First-principles data

When Si$_{7}$P$_{8}$ [P2$_{1}$/m] is calculated with HSE06, the net magnetization is 0.00 μB/atom.
When ZrSnSi$_{2}$Se$_{6}$ [Pc] is calculated with r²SCAN+rVV10, the formation energy from the elements is -0.73 eV per atom.
When Na$_{2}$BaO [I4/mmm] is calculated with PBEsol, the electrical resistivity at 300 K is 10.6 μΩ·cm.
We ran r²SCAN on BaMgThTiO6 [Pc] and found that its elastic shear modulus is 76 GPa and its elastic modulus is 194 GPa.
When Zr$_{7}$Se$_{12}$ [P$\bar{3}$1m] is calculated with rev-vdW-DF2, the density ρ is 5.77 g cm⁻³, the signed distance to the hull of all other phases (positive above) is 14 meV per atom and the density of states at the Fermi level is 0.46 per eV per atom.
When CaTa2Si4O14 [Pmc21] is calculated with r²SCAN, the formation energy from the elements is -3.09 eV per atom.
We ran r²SCAN+rVV10 on LiVO$_{3}$(0001) [R$\bar{3}$] and found that its ionization potential is 6.52 eV.
When GaGeSe [P$\bar{3}$m1] is calculated with HSE06, the min[E$_{CB2}$(k) − E$_{CB1}$(k)] for k near the CBM (HSE06, up to 5 eV) is 0.56 eV and the HSE06 mean in-plane electron mass m*$_{∥}$ is 0.12 m₀.
We ran r²SCAN on Sn$_{2}$GeSi(116) [I$\bar{4}$2d] (remark: may be polar) and found that its surface energy γ is 0.93 J m⁻².
When Ba$_{2}$TiNb$_{4}$O$_{9}$ [P4/mmm] is calculated with r²SCAN, the incompressibility is 195 GPa.
When K$_{2}$Mo$_{3}$ReO$_{12}$ [Fmmm] is calculated with r²SCAN, the net magnetization is 0.00 μB/atom.
We ran r²SCAN, intrinsic part, bands filled at 300 K on WMoIrB$_{2}$ [Imm2] and found that its spin Hall conductivity (r2SCAN) is 22 ħ/e S/cm and its unconventional spin Hall conductivity (r²SCAN, spin polarisation along the spin flow) is 267 ħ/e S/cm.
We ran Boltzmann equation in r²SCAN+U on RbNiO$_{2}$ [Pbca] (temperature: 300) and found that its mean phonon Γ/ω (r2SCAN+U, 300 K) is 8.3 %.
We ran Boltzmann transport at a constant relaxation time (r²SCAN's bands fitted to HSE06's, with spin-orbit coupling) on TlRh5S8 [C2/m] (temperature: 600, bands: hse06, doping: 19) and found that its Seebeck coefficient at 600 K and an electron concentration of 10¹⁹ cm⁻³ in the constant relaxation time approximation is -439 μV/K, its conductivity effective mass m*$_{c}$ for 10¹⁹ cm⁻³ n-type doping at 600 K is 0.68 m₀, its n-type complexity factor N$_{v}$*K* at 600 K and n = 10¹⁹ cm⁻³ is 3.4, its maximum n-type power factor at 600 K (τ = 10 fs) is 34.1 μW/(cm K²), its best-axis power factor S²σ at optimal electron doping at 600 K for a relaxation time of 10 fs is 53.1 μW/(cm K²) and its best-to-worst-axis S²σ ratio at 600 K, at the electron concentration that maximises the best-axis S²σ is 2.9.
When FeVO$_{3}$ [Pna2$_{1}$] is calculated with r²SCAN+U, the atomic volume is 9.8 Å³ per atom.
When HfTa$_{2}$Nb$_{5}$ [P4/mmm] is calculated with r²SCAN, the net magnetization is 0.00 μB/atom.